Computed values

At the rev-vdW-DF2 level, strontium mononitride (C2/m) shows a magnetization M of 0.12 μB/atom.
According to BEEF-vdW, AgNbMoO₆ (P4̄2₁m) has a magnetization M of 0.00 μB/atom.
At the r²SCAN level, LaBeB (P6̄m2) shows a magnetization M of 0.05 μB/atom.
According to r²SCAN, V2MoP (P42/mmc) has a magnetization M of 0.00 μB/atom.
At the r²SCAN level, Th₂IrSi₃ (Imm2) shows a magnetization M of 0.00 μB/atom.
At the r²SCAN level, Bi2ZnPdO6 (C2/c) shows a magnetization M of 0.00 μB/atom.
According to r2SCAN+rVV10, BaNi₂Sb₂ (I4/mmm) has a magnetization M of 0.00 μB/atom.
According to r²SCAN, α-LiSiON has a magnetization M of 0.00 μB/atom.
According to GGA-PBEsol, TlFeVS₄ (I222) has a magnetization M of 0.00 μB/atom.
According to r²SCAN, LiCdVO4 (Pc) has a magnetization M of 0.00 μB/atom.
At the r²SCAN level, TiC (P63/mmc) shows a magnetization M of 0.00 μB/atom.
According to r²SCAN, K5Nb3O10 (R3m) has a magnetization M of 0.00 μB/atom.
According to r²SCAN, thallium indium diselenide (P6₃/mmc) has a magnetization M of 0.00 μB/atom.
According to r2SCAN+rVV10, PTO (Amm2) has a magnetization M of 0.00 μB/atom.
According to r2SCAN+rVV10, Tl₄CdI₆ (P4/mnc) has a magnetization M of 0.00 μB/atom.
According to r²SCAN, Th2Ni2SnBi (P-4m2) has a magnetization M of 0.00 μB/atom.